Simulation summary

Crystal, Space group, System, Theory, Remark, Result
interstitial H near the interface of Al2SiO5 on GaN(0001), -, "2.8 Å into the amorphous Al2SiO5 from interface 2, the N face, (000-1), of GaN against Al2SiO5, bonded to 1 O at charge +1, bonded to 1 Al at charge -1", HSE06, one site in one model; shallow levels aren't counted; its depth differs with its charge, stable charge state across the GaN band gap 1 e
silicon, "Fd-3m, No. 227", "Si-site Tl impurity at the 90-degree Shockley partial dislocation, Burgers vector 1/6⟨112⟩, line along ⟨110⟩, glide plane (111), core structure: glide set, with the single-period reconstruction, one defect per 15.4 Å of line", r2SCAN, -, "distance between thallium and its closest atom in the bulk, charge -1 2.53 angstrom; Löwdin partial charge of Tl in the bulk for the -1 charge state -0.22 e"
hafnon (hafnium silicate), -, "Si_Hf-V_O pair, charge +1, spin 1/2, about Cs symmetry, nucleus: Si with 3 O at 1.62 to 1.63 Å, with the most spin", DD-PBE0 on HSE06 geometries, this charge is never the stable one; the isotropic part lacks core polarization, A_iso(²⁹Si) -720 MHz; anisotropic HF interaction constant b for ²⁹Si (defined by A∥ = a + 2b) -49.6 MHz
polar orthorhombic HfO2 (space group Pca2_1) with 3.12% of the cations replaced by Sc and 3.12% by P, -, "stress-free, one quasi-random Hf30ScPO64 cell, uniform polarization reversal with oxygen crossing the cation planes, through Pbcm", r2SCAN+rVV10, -, mean anion shift relative to the cation sublattice 0.746 angstrom; average effective charge carried by an anion during switching -2.06 e
clean monoclinic ZrO2(001), -, "ordered monolayer of the sulfonic acid C4H10O3S (R-SO3H → RSO3* + H*, R = butyl, H* on a surface anion), 2.48 molecules per nm², 2 per cell", BEEF-vdW on rev-vdW-DF2 geometries, not checked against measurements; the surface may rebuild to a lower form; includes a rearrangement of the surface, energy change per molecule on reaction of the gas with the uncoated surface (negative if energy is released) -2.40 eV
gaseous SnCl3(dmae), -, name: trichloro(2-dimethylaminoethoxo)tin, G0W0@ωB97X-D3(BJ)//ωB97X-D3(BJ), not checked against measurements, "negative of the energy of occupied level 8 relative to vacuum, counted from the highest, degenerate levels grouped 12.9 eV; negative of the energy of occupied level 9 relative to vacuum, counted from the highest, degenerate levels grouped 13.3 eV; negative of the energy of occupied level 10 relative to vacuum, counted from the highest, degenerate levels grouped 13.9 eV; negative of the energy of occupied level 11 relative to vacuum, counted from the highest, degenerate levels grouped 14.0 eV; negative of the energy of occupied level 12 relative to vacuum, counted from the highest, degenerate levels grouped 14.4 eV; negative of the energy of occupied level 13 relative to vacuum, counted from the highest, degenerate levels grouped 14.7 eV"
perovskite KTaO3 with 2 Na for K in 8 formula units, -, "one quasi-random cell, stress-free, space group P4/mmm", PBEsol, not checked against measurements, "frequency of the lowest optical mode at Γ in the 40-atom cell without LO-TO splitting 53 cm⁻¹; highest optical phonon frequency at q = 0 (40-atom cell, no non-analytical correction) 934 cm⁻¹"
reaction Rh(C2H4)2(acac)* → Rh(CH3C(O)CHC(CH2)O)(C2H4)2* + H* on Rh(111) precovered with 10.2 Si per nm², -, "1.57 nm² cell, acac: acetylacetonate", harmonic transition-state theory on rev-vdW-DF2, "this method missed its lab check on clean surfaces' barriers; the surface itself rearranges; may be too fast, as any rise to the separated fragments isn't counted", log10 of the fraction of gas-phase collisions with the surface that lead to reaction at 300 °C 0.0